When a Pb-for-Sc substitution (Pb_Sc) in cubic scandium nitride (1 in 16) is calculated with r2SCAN, the a-axis length is 4.531 Å, the average nearest-neighbor distance at the 6-coordinate dopant site is 2.326 Å and the atomic volume change ΔΩ/Ω_0 is 1.408 %.
When a S-for-Se substitution (S_Se) (next to 3 Mg and 3 Sc) in trigonal Mg1 Sc1 Se2 [P-3m1] (1 in 18) is calculated with r2SCAN, the a-axis length is 3.850 Å, the unit cell dimension c is 18.97 Å, the average nearest-neighbor distance at the 6-coordinate dopant site is 2.683 Å and the atomic volume change ΔΩ/Ω_0 is -0.742 %.
We ran r2SCAN on a vanadium-for-Ti substitution (site 1 of 2) in monoclinic La2 O9 Si1 Ti2 [C2/m] (1 in 4) and found that its a-axis length is 16.93 Å, its b lattice parameter is 5.712 Å, its unit cell dimension c is 7.704 Å, its average nearest-neighbor distance at the 6-coordinate dopant site is 1.922 Å and its atomic volume change ΔΩ/Ω_0 is -0.391 %.
We ran r2SCAN on Br substituting for S (next to 1 Ge) in Ag2GeS3 [Cmc21] (1 in 24) and found that its a-axis length is 11.82 Å, its b lattice parameter is 7.036 Å, its unit cell dimension c is 6.542 Å, its avg. dopant–NN distance is 2.530 Å and its atomic volume change ΔΩ/Ω_0 is 1.362 %.
We ran r2SCAN on hexagonal Nb1 V2 [P6_3/mmc] and found that its a-axis length is 5.093 Å and its unit cell dimension c is 8.051 Å.
When monoclinic ordered Sn0.4Ge0.6 [Cm] is calculated with r2SCAN, the a-axis length is 7.365 Å, the b lattice parameter is 21.46 Å and the unit cell dimension c is 4.253 Å.
We ran r2SCAN on an Au-for-Ir substitution (Au_Ir) in rhombohedral Ir1 Ni3 Y2 [R-3m] (1 in 4) and found that its a-axis length is 5.072 Å, its unit cell dimension c is 12.88 Å, its average nearest-neighbor distance at the 6-coordinate dopant site is 2.630 Å and its atomic volume change ΔΩ/Ω_0 is 1.131 %.
When tetragonal Ag3 Ba1 Sn1 [I4mm] is calculated with r2SCAN, the a-axis length is 5.018 Å and the unit cell dimension c is 10.37 Å.
We ran r2SCAN+D3(BJ) on a Nb-for-Mo substitution (Nb_Mo) in hexagonal Mo1 S8 Sn1 W2 [P-6m2] (1 in 4) and found that its a-axis length is 3.282 Å, its unit cell dimension c is 24.49 Å, its average nearest-neighbor distance at the 6-coordinate dopant site is 2.456 Å and its atomic volume change ΔΩ/Ω_0 is 0.150 %.
When Pd substituting for In in D019 Ti3In [P63/mmc] (1 in 6) is calculated with r2SCAN, the a-axis length is 5.848 Å, the unit cell dimension c is 4.787 Å, the average nearest-neighbor distance at the 12-coordinate dopant site is 2.898 Å and the atomic volume change ΔΩ/Ω_0 is -1.579 %.
We ran r2SCAN on cubic ordered Zn0.25Cd0.75Se [P-43m] and found that its a-axis length is 6.022 Å.
When a Cu-for-Zn substitution (Cu_Zn) (9-fold site) in triclinic Ca3 Pt1 Zn3 [P-1] (1 in 12) is calculated with r2SCAN, the a-axis length is 4.239 Å, the b lattice parameter is 5.750 Å, the unit cell dimension c is 14.59 Å, the average nearest-neighbor distance at the 2-coordinate dopant site is 2.509 Å and the atomic volume change ΔΩ/Ω_0 is -0.727 %.